Mn<sub>2</sub>CrGeS<sub>6</sub> (R3), +3% axial strain in the [0001] direction by PBEsol -> net moment 0.6 μB/atom
Pr<sub>2</sub>SeH<sub>4</sub> (R-3m) by HSE06 -> net moment 0.6 μB/atom